{"formula": "Mo6SnPb", "sg": "Pm-3", "xc": "TM", "remark": "doubtful: it includes the strain energy of another functional's geometry", "excess enthalpy over a mechanical mixture of Pm-3n Mo3Sn and Pm-3n Mo3Pb [meV/atom]": 1.542}